Computed values

W₂MoSi₆(100) surface [C2/m], 5.9 Å film by SevenNet-l3i5 (machine-learned potential) => specific surface energy 2.27 J/m2